HfAuAl (P63/mmc) by HSE06 hybrid DFT => formation energy from the elements -0.57 eV/atom
trigonal Na2SrO2 (P-3m1, no. 164) by DFT (PBEsol) => cell length a 3.746 angstrom, c 6.186 angstrom, calculated density 3.658 g/cm³, mean nearest-neighbour (NN) spacing 2.381 angstrom